Calculated properties

1. HgSe (P3_221), (10-10) surface, slab thickness = 12.4 Å: SCAN ionization potential 6.01 eV [lab value: HgSe (F-43m): ionisation energy = 5.8 eV (photoelectric threshold)]
2. Se2Si (I-42d), (110) surface, slab thickness = 8.0 Å: AM05 ionization potential 6.12 eV
3. HfSSe, freestanding sheet: SCAN ionization potential 6.12 eV
4. rutile GeO2 (P4_2/mnm), (101) surface, slab thickness = 9.7 Å: HSE06@PBE ionization potential 8.75 eV
5. AlHO2 (Pa-3), (001) surface, slab thickness = 11.9 Å: r²SCAN ionization potential 7.31 eV
6. AsGaIn2P2 (Imm2), (010) surface, slab thickness = 4.2 Å: PBE+D3(BJ) ionization potential 5.06 eV
7. Mg2O8Sn3 (C2/m), (100) surface, slab thickness = 14.8 Å: PBE+D3(BJ) ionization potential 6.48 eV
8. BeCdSSe (R3m), (11-20) surface, slab thickness = 5.8 Å: TPSS ionization potential 6.03 eV
9. Hf4ZrSe10 (C2/m), sheet, 2 layers: r2SCAN+D3(BJ) ionization potential 5.89 eV
10. Ba2OS (P3m1), (11-20) surface, 9.2 Å film: HSE06@PBE ionization potential 4.65 eV
11. Al4GaP5 (R3m), (11-20) surface, slab thickness = 7.8 Å: GGA-PBE ionization potential 5.69 eV
12. AlGa2InP4 (Cm), (010) surface, slab thickness = 7.9 Å: GGA-PBEsol ionization potential 5.57 eV